Simulation summary

According to r2SCAN, Ge3SeS2 (P3m1) has a ρ of 4.48 g/cm³, a formation energy with respect to competing phases of 112 meV atom⁻¹ and a cohesive energy Ec of 3.51 eV per atom.

At the r²SCAN+rVV10 level, rhombohedral SnBaN₂ (R-3m, rhombohedral) shows a ρ of 7.49 g/cm³, a formation energy with respect to competing phases of 262 meV atom⁻¹ and a cohesive energy Ec of 4.13 eV per atom.